DFT results

With PBEsol, we obtain for Sn_5 on Ru(0001) with every fcc hollow filled by H (unreacted adsorbed state) (remark: the same calculation in r2SCAN+rVV10 missed its lab check) a relative energy of the upright or heaped isomer with respect to the flat-lying isomer of 1.57 eV. With HSE06, we obtain for a complex of an Al-on-Hf substitution and an Y-on-Hf substitution (Al<sub>Hf</sub>–Y<sub>Hf</sub>) in ferroelectric orthorhombic hafnia (charge -1, spin 1/2, about C1 symmetry, nucleus: Y with 7 O at 2.13 to 2.56 Å, part of the defect, 2.56 Å from the atom with the most spin) (remark: this charge is never the stable one; the electron may be partly the host's own; the isotropic part lacks core polarization) an yttrium-89 principal hyperfine coupling closest to zero of 0.64 MHz, an intermediate-magnitude principal component of A(⁸⁹Y) of 0.68 MHz and a largest-magnitude principal value of the ⁸⁹Y hyperfine tensor of -2.54 MHz. With TASK, we obtain for H_i near the Al<sub>2</sub>O<sub>3</sub>/Al<sub>0.25</sub>Ga<sub>0.75</sub>N(0001) interface (2.4 Å into the Al0.25Ga0.75N from interface 2, the N face, (000-1), of Al0.25Ga0.75N against Al2O3, bonded to 1 N at charge +1, bonded to 2 Al + 1 Ga at charge -1) (remark: one site in one model; the same calculation in HSE06 missed its lab check) a defect transition level (+1/-1) above E<sub>V</sub> of Al<sub>0.25</sub>Ga<sub>0.75</sub>N of 2.82 eV. Calculations on an In atom (bonded to 5 O; 3.98 Å from the defect) at an O vacancy holding one H (charge -1; as H on metal; the missing O was bonded to 1 In, 2 Ga and 1 Zn; nearest metals Ga at 1.6 Å, Ga at 1.6 Å, Zn at 2.1 Å, In at 2.1 Å and In at 3.7 Å) in amorphous In-Ga-Zn oxide (In:Ga:Zn = 2:1:1) with r²SCAN (remark: such values missed their lab check, which had only other elements; a learned potential made the glass; it may ionize in a larger cell; metals trap two of the electrons, and in HSE06 such forms are almost never as stable as charge +1) yield a ¹¹⁵In nuclear quadrupole coupling constant (C_Q) of 222 MHz and an asymmetry parameter η of the electric field gradient tensor of 0.59. Calculations on the surface reaction between WOF<sub>4</sub>* and Si(CH<sub>3</sub>)<sub>3</sub>* giving WOF<sub>3</sub>* and SiF(CH<sub>3</sub>)<sub>3</sub>* on tungsten (110) with harmonic transition-state theory on RPBE//rev-vdW-DF2 (remark: the path may rise further; a lower minimum lies just before the saddle; only an estimate, as no saddle converged; further bonds break past the saddle) yield a 200 °C forward rate constant per site at unit coverages, log10(k/s⁻¹) of -2.4, a 300 °C forward rate constant per site at unit coverages, log10(k/s⁻¹) of 0.3 and a 400 °C forward rate constant per site at unit coverages, log10(k/s⁻¹) of 2.1. With HSE06, we obtain for a Sb-on-Cd substitution (Sb<sub>Cd</sub>) in zinc-blende cadmium telluride (remark: spin-orbit coupling matters here, and is left out) a trap level E<sub>t</sub> − E<sub>v</sub> (+/0) of 1.36 eV and a trap depth E<sub>c</sub> − E<sub>t</sub> (+/0) of 0.21 eV. Calculations on InSb (F-43m) at a substitutional Mg doping level of 9.0×10²⁰ cm⁻³ (In-site dopant fraction x = 6.25%) (periodic impurity array (q = 0), undoped r2SCAN+rVV10 latt. params., w/o SOC) with r²SCAN (remark: not checked against measurements) yield a computed bandgap of the undoped material of 0.106 eV. Calculations on V_O in a-In-Sn-Zn-O (In:Sn:Zn = 4:1:1) (20 potential electron traps sampled, Fermi level at the conduction band bottom) with HSE06 (relaxed in HSE06) (remark: a learned potential made the glass; not checked against measurements) yield a percentage of sites whose stable charge state is +2 of 95 % and a percentage of sites whose stable charge state is 0 of 5 %.